Computed values

## Pt₂Se₃Te [Pm, #6], 2D slab, 3 ML
r2SCAN+D3(BJ) results
mean NN distance: 2.538 angstrom
separation of the outermost nuclei along the surface normal: 13.62 angstrom
average spacing between neighboring layers: 5.350 angstrom

## Ca₂HgSn(110) slab [Fm-3m, #225], slab thickness = 8.0 Å
DFT (r2SCAN) results
mean NN distance: 3.257 angstrom
slab thickness between the outermost nuclei: 5.527 angstrom
min. internuclear distance: 3.238 angstrom

## TiCu8 [I4/mmm], (110) surface, 10.9 Å film
DFT (r2SCAN) results
mean NN distance: 2.527 angstrom
slab thickness between the outermost nuclei: 9.192 angstrom
min. internuclear distance: 2.509 angstrom

## LaIrSbO(100) slab [P4/nmm, #129], slab thickness = 8.4 Å
DFT (r2SCAN) results
mean NN distance: 2.434 angstrom
slab thickness between the outermost nuclei: 7.171 angstrom
min. internuclear distance: 2.291 angstrom

## AlSiP₃(001) slab [Pnma, #62], slab thickness = 6.1 Å
hybrid DFT (HSE06) results
mean NN distance: 2.263 angstrom
slab thickness between the outermost nuclei: 4.858 angstrom
min. internuclear distance: 2.185 angstrom

## Cs₄PtO₄(001) slab [I4/m, #87], slab thickness = 8.8 Å
DFT (r2SCAN) results
mean NN distance: 2.275 angstrom
slab thickness between the outermost nuclei: 6.117 angstrom
min. internuclear distance: 1.943 angstrom

## Pt₄In, (100) thin film, roughly 9 Å in thickness, a {310} face of the cubic parent, outermost platinum substituted with iridium
DFT (PBEsol) results
mean NN distance: 2.651 angstrom
separation of the outermost nuclei along the surface normal: 8.047 angstrom
substituent–host NN distance in the slab: 2.556 angstrom

## UPS(100) slab [P4/nmm, #129], slab thickness = 9.3 Å
DFT (PBEsol) results
mean NN distance: 2.610 angstrom
slab thickness between the outermost nuclei: 7.605 angstrom
min. internuclear distance: 2.487 angstrom